Calculated properties

crystal, space group, system, theory, result
Mo₄AuGeC₂, P6̄m2, -, MACE-MPA-0 (machine-learned potential), compression modulus 187 GPa
K4NaLiB2P4, Cm, -, PBEsol, theoretical lowest direct band-gap energy E_dir 1.928 eV
AlB₄N₃As₂, R3m, -, PBEsol, ΔE_f -0.26 eV per atom
Al₃B₃Sb₄As₂, P3m1, -1.6% biaxial strain in the (0001) plane, r2SCAN, average volume per atom 21.3 A^3/atom